[DFT-LDA] CuLaO4Sr (I4mm): heat of formation = -2.58 eV atom⁻¹
[DFT (PBEsol)] B3NP2 (100) surface (Imm2), 4.5 Å film: E_surf = 1.65 J m-2
[optB86b-vdW] TiS2 (P-3m1), sheet, 2 layers: workfunction = 5.95 eV
[PET-OMAD-S (machine-learned potential)] Sr2Cu6P5 (I4/mmm): heat of formation = -0.51 eV atom⁻¹
[HSE06 hybrid DFT] GaAlNP (P3m1), (11-20) surface, 3.5 Å film: valence band maximum below the vacuum level = 6.17 eV
[LAK] L10 CuNi (remark: doubtful): theoretical energy gap = 0.00 eV
[r2SCAN meta-GGA] S6SeSn4Te (Pm) (remark: doubtful: it includes the strain energy of another functional's geometry): ΔH_mix relative to Sn2S3Se (P21/m) and Sn2S3Te (P21/m) = -0.553 meV per atom
[DFT (PBE)] β-SbO2 (C2/c), (001) surface, 11.7 Å film: workfunction = 6.28 eV
[r2SCAN+D3(BJ)] Cd2MgS5Zn2 (R3m), P dopant on a S site (site 2 of 5), 1 in 20: net magnetic moment of the simulation cell (spin only) = 0.932 Bohr magnetons, maximum site-projected spin moment = 0.301 Bohr magnetons
[r2SCAN meta-GGA] Ge2HfO8Ti (Immm): orientationally averaged effective hole mass (harmonic average) = 1.744 m₀, highest phonon frequency at q = 0 for the cell used in the calculation = 840.5 cm^-1, ΔH_mix relative to TiGeO4 (Cmmm) and HfGeO4 (Cmmm) = 6.007 meV per atom
[DFT (PBEsol)] Co4Hf5Ni (P4/mmm), Sc dopant on a Hf site (site 3 of 3), 10% Sc (remark: doubtful): net magnetic moment of the simulation cell (spin only) = 2.141 Bohr magnetons, maximum site-projected spin moment = 0.493 Bohr magnetons
[AM05] Cr2TiS4 (C2/m), (001) surface, 15.8 Å film: magnetic moment per atom = 0.54 μ_B/atom
[DFT (PBEsol)] GaP (R-3m), neutral Ga-on-P antisite defect, under +0.75% of biaxial strain in the (0001) plane, 28-atom cell, Ga-rich: E_f = 1.22 eV
[DFT (PBE)] PbSeSnTe (I-4m2) (remark: doubtful: it includes the strain energy of another functional's geometry): ΔH_mix relative to Pb2SeTe (P4/mmm) and Sn2SeTe (P4/mmm) = 2.517 meV per atom
[HSE06@PBE] O5Ta2 (C2/m), neutral O vacancy (site 3 of 3), 28-atom cell: theoretical widest band gap in the vicinity of the Fermi level = 3.428 eV, theoretical HOMO-LUMO gap = 1.623 eV [experiment: undoped O5Ta2 (phase not stated): band gap 3.9 eV]
[WC] IrPt2NiAl4 (Pmm2) (remark: doubtful: it includes the strain energy of another functional's geometry): heat of formation = -0.84 eV atom⁻¹